Simulation summary

* orthorhombic FeB (001)/tetragonal InPS4 (100): r²SCAN+rVV10 with HSE06 band edges (remark: this method failed a lab check: a barrier's change between two metals on one substrate) electron barrier 1.75 eV, hole barrier 1.71 eV
* trigonal Mo2WSe6 in P3m1, holes: HSE06+SOC highest power factor over relaxation time (with a coefficient of at least 100 microvolt per K, 300 K) 2.8 ×10¹⁰ W/(m K² s), highest power factor over relaxation time (with a coefficient of at least 100 microvolt per K, 600 K) 8.4 ×10¹⁰ W/(m K² s), highest power factor over relaxation time (with a coefficient of at least 100 microvolt per K, 900 K) 22 ×10¹⁰ W/(m K² s)
* triclinic MnH2I5 in P1: r²SCAN+U+rVV10 shifted to the HSE06 gap direct absorption at 589 nm 16 per μm
* tetragonal RhFe2Ti3 in P4/mmm: r2SCAN meta-GGA magnon bandwidth 489 meV
* SrIn2Se4 in Fddd, Mn on In's site, site 32h at 0.09 0.0 0.95, in the growth that favours it most: r²SCAN+rVV10 with HSE06 band edges formation energy with Fermi level in mid gap 0.44 eV
* orthorhombic AuCu4Si in Imma: r2SCAN meta-GGA field gradient Vzz (Au) -8.12 ×10²¹ V/m², field gradient's asymmetry (Au) 0.14, quadrupole coupling size (Au) 107 MHz, highest NQR line (Au) 53.8 MHz
* monoclinic zirconium oxide, defect pair of a Ca-on-Zr substitution and a N-on-O substitution: r2SCAN meta-GGA (remark: the host may rearrange around Ca_Zr–N_O(0)) binding energy (positive if they attract) (Ca_Zr(-2) + N_O(+2) → Ca_Zr–N_O(0)) 1.26 eV
* trigonal SnTi2O6 in P-31m, interstitial Ti: DD-RSH-CAM transition level below conduction band (+4/+3) 0.48 eV
* cubic SrBa2SeO6 in Fm-3m, La-on-Ba substitution, growth conditions most conducive to defect formation: r²SCAN with HSE06 band edges formation energy with Fermi level in mid gap 1.77 eV
* V2IrN in R3m, 193Ir Mössbauer spectrum: r2SCAN meta-GGA quadrupole splitting (Ir) -2.18 mm/s, field gradient Vzz (Ir) -14.1 ×10²¹ V/m², field gradient's asymmetry (Ir) 0.00
* rhombohedral Al2Co15Y2 in R-3m: r²SCAN+SOC orbital moments (spins along c, Y) -0.015 μB, orbital moments (spins along a, Y) -0.017 μB, orbital moments (spins along a, Al) -0.003 μB
* orthorhombic zirconium tungstate phosphate, W vacancy: r²SCAN with HSE06 band edges unpaired electrons (charge -6) 0.00